Calculated properties

* amorphous indium gallium zinc oxide with an atomic ratio of In:Ga:Zn = 1:3:2, O atom (bonded to 1 In and 2 Ga; 3.23 Å from the defect) at an O vacancy (charge +2; the missing O was bonded to 2 In and 1 Ga; nearest metals In at 2.2 Å, Ga at 2.8 Å, In at 3.0 Å, Zn at 3.2 Å and Ga at 3.3 Å): HSE06 on r2SCAN geometries (remark: such values missed their lab check; a learned potential made the glass) ¹⁷O C_Q 5.62 MHz
* amorphous In-Ga oxide (In:Ga = 1:2), O atom (neighbours Ga at 1.91 Å (which has 4 O), Ga at 1.93 Å (5 O), In at 2.05 Å (5 O); 1.44 Å from the defect) at an O vacancy (charge +2; the missing O was bonded to 1 In and 2 Ga; nearest metals Ga at 1.7 Å, Ga at 2.0 Å, In at 2.5 Å, Ga at 3.0 Å and Ga at 3.0 Å): LAK ΔSCF on r2SCAN geometries (remark: not checked against measurements; a learned potential made the glass; without the cell's charged background, about 0.2 eV higher per unit of positive charge) O 1s binding energy relative to the average for oxygen in the defect-free film 0.58 eV
* Ba-substituted m-phase ZrO₂ (P21/c) with a Ba cation fraction of 6.25% and a compensating O-vacancy fraction of 3.12%, lattice-matched to the polar phase's (001) plane under +2% biaxial strain, own minimum-energy orientation, cation disorder from a single Zr₃₀Ba₂O₆₂ SQS: LDA (remark: not checked against measurements) relative energy (polar Pca2_1 film = 0) -27.3 meV per formula unit
* amorphous indium gallium zinc oxide with an atomic ratio of In:Ga:Zn = 2:3:1, O atom (bonded to 2 Ga; to 2 In and 1 Ga without the defect; 1.82 Å from the defect) at an O vacancy (charge +2; the missing O was bonded to 2 Ga and 1 Zn; nearest metals Ga at 1.7 Å, Ga at 2.3 Å, Zn at 2.5 Å, Ga at 3.4 Å and Zn at 3.7 Å): HSE06 on r2SCAN geometries (remark: such values missed their lab check; a learned potential made the glass; includes a lasting rearrangement of the glass; the sign means little, as η is near 1) ¹⁷O C_Q 6.26 MHz
* IrAl3 (space group P63/mmc), Na3As-type structure, in tension along [2-1-10], other stresses relaxed: r2SCAN (remark: past the first instability in r2SCAN) ε_trans (⊥ load, ⊥ [0001]) at ε_axial = +20% -5.2 %, ε_trans (⊥ load, ⊥ [0001]) at ε_axial = +22.5% -5.4 %, ε_trans (⊥ load, ⊥ [0001]) at ε_axial = +25% -5.6 %, ε_trans (⊥ load, ⊥ [0001]) at ε_axial = +27.5% -5.7 %
* F-terminated m-HfO₂(1̄11) (18.3 F nm⁻²), reaction Hf* + 4 F* + 2 PEt3(g) → Hf vacancy + HfF4(PEt3)2(g) at a top Hf atom (originally bonded to 6 F; already out on the surface, 6.3 Å from its lattice site), with surface reconstruction, 1.31 nm² surface cell: r2SCAN+rVV10 (remark: not checked against measurements; the surface has many rebuilt forms, and lower ones may exist; the surface is metastable, as it has a lower form) overall ΔE per removed atom 0.63 eV
* bare r-TiO₂(110) (rutile phase), surface O atom (bonded to 2 Ti, and to Al of the adsorbate; level with the adsorbate-free surface's top heavy atom; one of 2 alike) beside the adsorbed product of the step AlMe3 → AlMe2* + Me*, areal coverage of 0.87 per square nanometer: r2SCAN on r2SCAN+rVV10 geometries (remark: the product may have lower forms) net Bader charge of the oxygen atom in the ground state -1.30 e, final-state Bader charge of O, including the core-hole charge -0.82 e
* the reaction Ni(CH2CHCH2)2* + H* → Ni(CH2CHCH2)* + CH3CHCH2* on Al-terminated Ni2Al3(10-11): RPBE//rev-vdW-DF2 (remark: this method puts whole depositions too far uphill) surface reaction energy ΔE, each adsorbate in its own cell -1.00 eV
* amorphous Hf₂Si₂O₅N₂ network, reaction Si-N + H2 → Si-H + H-N of one molecule with one Si-N bond, at one 1.74 Å bond picked as typical, with the attacked Si bonded to 1 O and 3 N, and the leaving N to 2 Si and 1 Hf at angles of 91° and 138° to the bond: r2SCAN+rVV10 (remark: a learned potential made the glass; the attacked bond doesn't fully break) ΔZPE of reaction (vs. free molecule + bare glass) 0.26 eV
* reaction dmap* → CH3N(CH3)CH2C(CH3)O* + H* on Al-terminated NiAl(100), dmap: 1-dimethylamino-2-propoxide: rev-vdW-DF2 (remark: the barrier may be too low, as DFT didn't follow the whole path) C–H distance in the transition state, breaking bond 2.03 Å, modulus of the imaginary harmonic frequency of the transition structure on a rigid slab 247 cm⁻¹, net QTAIM charge on the adsorbate in the transition state -1.37 e, E_ZPE(TS) − E_ZPE(IS) -0.21 eV
* hydroxyl-covered monoclinic HfO₂(001) with 7.6 bridged OH groups per nm², band of the bend of OH bonded to two Hf (the higher in wavenumber of 2 such; one mode per cell) at the reacting site before the step O-H* + O-MoO2Cl* → (O)2MoO2* + HCl (earlier: MoO2Cl2 binds at O-H and loses Cl as HCl), cell area 1.1 nm²: rev-vdW-DF2 (remark: such values missed their lab check in r2SCAN+rVV10) harmonic frequency 1213 cm⁻¹
* CH₃CH(CH₃)OH* dissociation to CH₃CH(CH₃)O* and H* on the Rh(111) surface with 1.9 preadsorbed EtCp ligands per nm², surface cell area 1.57 nm²: RPBE//rev-vdW-DF2 activation energy from the adsorbed reactant 0.82 eV
* baddeleyite (ZrO₂), oxygen-site sulfur, charge -1, spin 1/2, on the O site with 3 Zr at a mean 2.09 Å, about C1 symmetry, nucleus: Zr with 6 O at 2.15 to 2.29 Å and 1 S at 2.42 Å, with the most spin: PBEsol on HSE06 geometries site spin magnetisation (Voronoi-cell integration) 0.271 electrons
* interface-adjacent O interstitial in the Al₂O₃/Al₀.₂₅Ga₀.₇₅N(0001) heterostructure, 0.9 Å into the amorphous Al2O3 from interface 1, the Ga face, (0001), of Al0.25Ga0.75N against Al2O3, bonded to 3 Al at charge +1, bonded to 3 Al at charge -2: HSE06 (remark: one site in one model; this method missed its lab check) one third of the trace of the 17O hyperfine tensor A, atom with the most spin, charge state -1 -34.4 MHz
* the reaction Nb(CH3)3Cl2(g) + 9/4 SiH3CH3(g) → NbSi2(s) + 1/4 SiCl2(g) + 21/4 CH4(g) + 3/2 HCl(g): CCSD(T) with measured sublimation enthalpies and rev-vdW-DF2's formation energy of the solid ΔH_r at 298 K -4.34 eV
* pseudomorphic Al0.25Ga0.75N on GaN(0001), N atom (bonded to 4 Ga at 1.91 to 1.99 Å; 2.3 Å from the defect's centre; 1.6 Å into the GaN from the interface at the Ga face (0001) of GaN) at interstitial H (charge -1; 2.9 Å into the GaN from the interface at the Ga face (0001) of GaN) in a stack: PBEsol ΔSCF on HSE06 geometries (remark: atoms' shifts narrowly missed their lab check; one small model of the interface; the alloy is an ordered stand-in) N 1s core-level shift (CLS) from the mean binding energy inside the GaN in the absence of the defect -0.49 eV, initial-state component of the N 1s binding-energy shift, referenced to the average peak position inside the pristine GaN -0.44 eV, core-hole screening term in the nitrogen 1s photoemission shift from the mean line inside the GaN before the defect is introduced -0.05 eV
* amorphous In-Zn oxide (In:Zn = 2:1), O atom (bonded to 2 In and 1 Zn at 2.07 to 2.10 Å), defect-free, quenched sample 4: r2SCAN (remark: such values missed their lab check; a learned potential made the glass; the sign means little, as η is near 1) ¹⁷O C_Q -1.31 MHz, quadrupole asymmetry parameter η 0.94
* amorphous form of Ga₂O₃, Ga atom (bonded to 4 O at 1.82 to 1.87 Å), no defects, quench #6: r2SCAN (remark: such values missed their lab check; a learned potential made the glass) NQCC C_Q for Ga-71 9.1 MHz, quadrupole asymmetry parameter η 0.53
* cubic BAs, boron-site yttrium, off-centre Y configuration, q = +2, n_def = 1 × 10^20 cm^-3, phonon–electron scattering omitted: HSE06 (partly with r2SCAN force constants) + T-matrix and Boltzmann transport (remark: the same calculation in r2SCAN missed its lab check on dopants that give free carriers; rough, as its electronic state depends on the k-points; the force constants are rough) lattice thermal conductivity at 300 K with defect scattering from the mass difference only 199 W/m·K, lattice thermal conductivity at 300 K with defect scattering from force-constant changes only 92.1 W/m·K
* zinc-blende ZnS, aluminum–hydrogen defect pair (Al_Zn–Hᵢ), charge 0, C3v symmetry, local vibrational mode: the highest of 5, mainly a stretch of Al-H: r2SCAN (remark: the neighbours' giving way would lower it by roughly 3%) 1D anharmonic fundamental frequency along this mode 1618 cm⁻¹, ν_anh(0→2) 3194 cm⁻¹, anharmonic fundamental ν_01 after H → D isotopic substitution 1168 cm⁻¹, anharmonic H/D frequency ratio 1.386, relative anharmonic correction to the harmonic frequency -2.7 %
* Sb-for-Ta substitution in amorphous TaC, mean value over the sites sampled: PBEsol on r2SCAN geometries (remark: not checked against measurements; a learned potential made the glass) E_f of the substitutional defect relative to bulk Sb and bulk Ta 4.15 eV
* amorphous oxide of Ga and Zn in the atomic ratio 1:5, Zn atom (bonded to 4 O; 2.57 Å from the defect) at interstitial H (charge -1; as a hydroxyl; nearest metals Zn at 2.3 Å, Zn at 2.3 Å, Zn at 2.4 Å, Zn at 2.6 Å and Zn at 2.9 Å): HSE06 on r2SCAN geometries (remark: such values missed their lab check; a learned potential made the glass; it may ionize in a larger cell; metals trap two of the electrons, and in HSE06 such forms are almost never as stable as charge +1; includes a lasting rearrangement of the glass) ⁶⁷Zn quadrupolar coupling constant C_Q 11.5 MHz
* aqueous-phase hydrolysis of the Zr-O linkage by H₃O⁺ in the Zr(OH)₃-OZr(OH)₃ cluster representing ZrO₂, 3 additional explicit water molecules, 1 M etchant, hydrolysis: ωB97M-V/C-PCM//B3LYP-D4 (remark: this method missed its lab check; the change with temperature is unreliable; the metal has fewer neighbors than in many solids, so may react far more easily than its film; the metal may hold too few waters; ωB97M-V's barriers on metals are below measured ones; forms with a further bridge, which can be much lower, were left out) log10(k_Eyring/s⁻¹) per bond at 80 °C with 1 mol/L etchant 4.0, log10(k_Eyring/s⁻¹) per bond at 160 °C with 1 mol/L etchant 5.4
* (CH₃)₂NNH₂* → CH₃N(CH₂)NH₂* + H* on Ir(111) with 2.5 Me-amd per nm², 1.61 nm² cell, Me-amd: N,N'-dimethylacetamidinate: rev-vdW-DF2 (remark: this method missed its lab check on clean surfaces' barriers; any barrier to entering the layer is left out) transition-state energy referenced to the vapor-phase reactant -0.28 eV
* amorphous oxide of In and Zn in the atomic ratio 1:5, O atom (bonded to 4 Zn; 3.94 Å from the defect) at an O vacancy holding two H (charge 0; as two H on metals; the missing O was bonded to 2 In and 2 Zn; nearest metals Zn at 1.9 Å, In at 2.2 Å, In at 2.5 Å, Zn at 2.7 Å and Zn at 3.6 Å): r2SCAN (remark: such values missed their lab check; a learned potential made the glass) ¹⁷O C_Q -2.46 MHz, quadrupole asymmetry parameter η 0.81
* lone Mn ad-atom directly on TiC(100), with no layer in between: RPBE (remark: the same calculation in r2SCAN+rVV10 missed its lab check on barriers; functionals disagree on its spin) hopping barrier along the easiest diffusion direction 0.186 eV
* adsorbed C₂H₆ on an unsupported WS₂ monolayer, not dissociated, surface concentration 0.72E14 cm-2: ωB97M-V//r2SCAN+rVV10 (remark: not checked against measurements) E_slab+ads − E_slab − E_ads,free -0.24 eV
* gas-phase dissociative ionization e⁻ + Mg(EtCp)F → MgF + EtCp⁺ + 2 e⁻: CCSD(T)//ωB97X-D3(BJ) (remark: not checked against measurements; a ground state's spin is unsure) E_th (thermochemical, 0 K) 11.54 eV
* dissociation step *Co(CO)₃(NO) → *Co(CO)₂(NO) + *CO on the (110) facet of CoSi₂ terminated by both Co and Si: harmonic transition-state theory on rev-vdW-DF2 (remark: this method missed its lab check on barriers; the barrier may be far too high, as the path may not begin at the reactant's lowest pose; it probably has a faster way to split; the saddle is mainly another motion than the bond's breaking) lg(k_rev/s⁻¹) at 300 °C, site-normalised, unit coverages 2.0, log10 of the reactive uptake coefficient per gas-surface collision at T = 300 °C 0.0
* bare Si₀.₅Ge₀.₅(100) slab with surface dimers buckled in a p(2 × 2) pattern, surface Si atom (bonded to 2 Si and Ge, and to F of the adsorbate; 0.4 Å below the adsorbate-free surface's top heavy atom) beside reacted ClF3 (split into Cl (on Ge) and 3 × F (on Si)), areal coverage of 0.82 per square nanometer: PBEsol ΔSCF on r2SCAN+rVV10 geometries (remark: one random arrangement of the alloy; other products may be lower) Si 2p3/2 core ionization energy (relative to the vacuum level of the surface with no adsorbate, calibrated using one experimental peak) 104.84 eV, Si 2p3/2 binding energy shift relative to the substrate peak 0.54 eV
* bixbyite Dy₂O₃, dysprosium-site silver, Wyckoff 8a site with 6 O neighbours, mean distance 2.28 Å, under the most favourable growth conditions, Δμ_Ag = 0 eV and Δμ_Dy = -7.83 eV relative to the elemental phases: r2SCAN with HSE06 band edges (remark: the guest's 4f shell is frozen; not checked against measurements) charge-state +2 formation energy (E_F at the VB maximum) 0.36 eV, charge-state +1 formation energy (E_F at the VB maximum) 1.20 eV, charge-state 0 formation energy (E_F at the VB maximum) 2.46 eV, charge-state -1 formation energy (E_F at the VB maximum) 4.48 eV, charge-state -2 formation energy (E_F at the VB maximum) 7.09 eV, charge-state -3 formation energy (E_F at the VB maximum) 12.92 eV
* RuTi (space group Pm-3m), interstitial F, most stable site, F next to 2 Ru and 4 Ti, F taken from HF with release of H2: r2SCAN+rVV10 on rescaled r2SCAN geometries (remark: not checked against measurements) dissolution energy neglecting zero-point vibrations 3.42 eV, solution energy including r2SCAN zero-point energy 3.36 eV